Zr5TiN2 (space group Pmma) (spin polarization neglected) was studied in DFT (r2SCAN), where its volumetric mass density equals 6.35 g/cm3, its cohesive energy per atom equals 6.39 eV/atom and its density of states at the Fermi level equals 0.502 per eV per atom.

La5Sb4P (space group P-3m1) was studied in r2SCAN+rVV10, where its volumetric mass density equals 6.05 g/cm3, its energy relative to the most stable decomposition products equals 20 meV/atom, its cohesive energy per atom equals 5.15 eV/atom and its density of states at the Fermi level equals 0.08 per eV per atom.